Calculated properties

formula; system; functional; mean length of the stretching bonds [Å]
hydroxylated α-cristobalite SiO2(101) (single silanols, 4.9 OH/nm²); band of the O-H stretch of weakly hydrogen-bonded OH bonded to Si (2 modes per cell) at the reacting site before the step O-HfCl3* + H2O2 → O-HfCl2(OOH)* + HCl (earlier: HfCl4 binds at O-H and loses Cl as HCl), A_cell = 1.6 nm²; HSE06-D3(BJ); 0.959